amorphous SiO2 surface bearing 4.1 Si-CH3 groups per square nanometer, etch step (*O)3Si(CH3) + HF(g) + H2O(g) → (*O)2SiF(CH3) + *OH + H2O(g) (HF breaking the Si-O back bond, with H2O as the proton's relay), at the Si that starts bonded to O at 1.61, O at 1.64, O at 1.66 and C at 1.84 Å, whose 1.66 Å bond breaks, 1.45 nm² cell
functional: r²SCAN+rVV10
remark: one patch of a glass that a learned potential made; one site of one small amorphous model
Si-F distance at the transition state (a bond that the reaction forms): 1.79 Å
O-H distance at the transition state (a bond that the reaction forms, shorter of two): 1.02 Å
O-H distance at the transition state (a bond that the reaction forms, longer of two): 1.32 Å
scissile F–H bond length in the transition structure: 1.52 angstrom
scissile O–H bond length in the transition structure: 1.13 angstrom
scissile Si–O bond length in the transition structure: 1.83 angstrom

YAl3N4 (Cm, #8), Y-site Ga, an ordered alloy
functional: DD-RSH-CAM
dNN(Ga–N) at q = +2: 1.88 angstrom
displacement of Ga from the lattice site in charge state +2: 0.43 angstrom
dNN(Ga–N) at q = +1: 1.93 angstrom
displacement of Ga from the lattice site in charge state +1: 0.17 angstrom
dNN(Ga–N) at q = 0: 1.92 angstrom
displacement of Ga from the lattice site in charge state 0: 0.04 angstrom

amorphous form of InGaZnO4, nearest metal to an H on metal at an O vacancy holding one H (charge +1)
functional: r²SCAN ΔSCF
remark: not checked against measurements; a learned potential made the glass; without the cell's charged background, about 0.2 eV higher per unit of positive charge; some sites aren't minima in HSE06; some sites include a lasting rearrangement of the glass
Zn 2p BE shift vs. the defect-free film's Zn mean (lowest of 17 Zn sites): -0.23 eV
Zn 2p core-level shift (CLS) from the mean Zn 2p BE of the defect-free film, maximum across the 17 sites that are Zn: 1.11 eV
ΔBE(Zn 2p) vs. the defect-free film's Zn mean, avg. of the 12 sites bonded to 3 O + 1 H: 0.36 eV
ΔBE(Zn 2p) vs. the defect-free film's Zn mean, avg. of the 4 sites bonded to 4 O + 1 H: 0.13 eV

aqueous half-reaction [Co(NH3)3(H2O)3]³⁺ + e⁻ ⇌ [Co(NH3)3(H2O)3]²⁺
functional: r²SCAN-D4/SMD//B3LYP-D4 with no outer waters and a literature proton hydration energy
remark: the same calculation in ωB97M-V/SMD missed its lab check; the method's mean absolute error on like measurements is 0.26 V; a species may have a lower form
standard-state reduction potential referenced to SHE: 0.74 V

unsupported 6-cation-layer slab model of the rutile (P42/mnm) TiO2 (100) surface, 2×2 cell, with 3 NH3 taken up on each face per 54 Å² cell
functional: r²SCAN+rVV10
remark: not checked against measurements
⟨d_bond⟩ in cation layer 1 from the surface (both faces averaged): 1.931 angstrom
⟨d_bond⟩ in cation layer 2 from the surface (both faces averaged): 1.945 angstrom
⟨d_bond⟩ in cation layer 3 from the surface (both faces averaged): 1.951 angstrom

AlAs (F-43m, #216), (110) antiphase boundary, after sliding sideways from the ideal structure, under 3% tensile strain along the plane's normal, counting the work against that constant stress
functional: HSE06 on r²SCAN geometries
remark: not checked against measurements
fault energy per unit area: 886 mJ/m²

β-Si3N4(0001) with a mixed termination of 6.0 NH2 nm⁻² and 6.0 NH nm⁻², etch step (*N)2GeF2 + HF(g) + H2O(g) → (*N)GeF3···*NH + H2O(g) (HF adding across the Ge-N back bond, with H2O as the proton's relay; once the site has reacted with 1 HF; Ge in place of the reacting Si atom; the site also has a dative bond to *NH2), 1.50 nm² cell
functional: rev-vdW-DF2//r²SCAN+rVV10
remark: not checked against measurements
net energy change from isolated reactants to isolated products: -0.49 eV
ΔE_rxn (separated reactants → separated products, best site found): -0.64 eV
E(adsorbed products) − E(separated reactants): -1.04 eV
desorption energy of the gas-phase product: 0.55 eV

aqueous oxidation of the Si-H bond of Si(OSiH3)3-H (a cluster model of silicon's native oxide) by ClO⁻, 3 further explicit waters, etchant at 1 mol/L, multistep oxidation
functional: PBE0-D3(BJ)/SMD//B3LYP-D4
remark: this method missed its lab check
relative Gibbs energy of the pre-reactive complex (25 °C, separated reactants as zero): 42.5 kJ/mol
ΔG‡(TS1) vs. separated reactants (Si–O formation, 25 °C): 48.2 kJ/mol
G(adduct intermediate) − G(separated reactants) at 25 °C: 36.9 kJ/mol
Gibbs energy of the second transition state relative to the separated reactants (H-O forms, Si-H breaks and O-Cl breaks, 25 °C): 58.3 kJ/mol
ΔG of the product complex vs. separated reactants (25 °C): -399.4 kJ/mol

monoclinic HfO2(001) after amination, with 3.8 bridging NH2 and 3.8 bridging OH per nm², etch step *Hf + *OH + HCl(g) → *Hf-Cl + H2O(g) (HCl turning OH into H2O), 1.06 nm² cell
functional: ωB97M-V//r²SCAN+rVV10
remark: not checked against measurements; other bonds change too; the surface is metastable, as it has a lower form
reverse reaction barrier with the products still adsorbed: 1.41 eV
maximum energy climb along the path through desorption, from any state to a later one: 2.28 eV

amorphous In-Ga-Zn oxide (In:Ga:Zn = 1:3:6), O atom (neighbours Zn at 1.97 Å (which has 4 O), Zn at 2.01 Å (5 O), Zn at 2.05 Å (5 O), In at 2.10 Å (6 O)), defect-free, quenched sample 1, 1 eV broadening, energy scale calibrated to ZnO's measured peak
functional: LAK with a full core hole on r²SCAN geometries
remark: not checked against measurements; a learned potential made the glass
absolute height of the 1st of 3 peaks in the oxygen K-edge absorption spectrum: 0.98 Mb
O K-edge XAS peak cross-section (peak 2 of 3): 0.71 Mb
photoabsorption cross-section σ at the 3rd of 3 O K-edge peaks: 0.43 Mb

Ti-doped tetragonal HfO2 (P42/nmc) with 12.5% of the cation sites substituted, clamped to the polar phase's (001) plane at -2% biaxial strain, in its own lowest orientation, one quasi-random Hf28Ti4O64 cell
functional: HSE06 on r²SCAN+rVV10 geometries
remark: not checked against measurements; the tetragonal cell is distorted, and is tetragonal only on average
calculated bandgap (counting any defect levels): 5.0 eV

ordered Zr0.5Ti0.5Te2 (P2/m, #10), r2SCAN structure, axes b < c < a
functional: r²SCAN+SOC
remark: without dispersion, so weakly bound layers or chains may lie too far apart
ρλ (constant λ, from direction-averaged σ): 52.8 ×10⁻¹⁶ Ω m²